Computed values

At the MACE-MPA-0 (machine-learned potential) level, monoclinic Y3Sc2AlN6 (Cm) shows a mean atomic volume of 12.8 A^3/atom. According to LDA, hexagonal WMoP2I2 (P-6m2) has a mean atomic volume of 19.6 A^3/atom. At the PBEsol level, In2Sb2S3Te3 (Cm) shows a mean atomic volume of 27.4 A^3/atom. According to PBE, orthorhombic Fe3Mn2Ni7 (Pmmm) has a mean atomic volume of 11.5 A^3/atom. According to PW91, D022 NbAl3 (I4/mmm) has a mean atomic volume of 16.1 A^3/atom. At the AM05 level, zinc blende aluminum phosphide shows a mean atomic volume of 20.6 A^3/atom. According to PBE+D3(BJ), rhombohedral ScSb3Se4Te2 (R3m) has a mean atomic volume of 27.2 A^3/atom. At the SevenNet-0 (machine-learned potential) level, tetragonal BaPbZrNbO6 (P4mm) shows a mean atomic volume of 14.7 A^3/atom.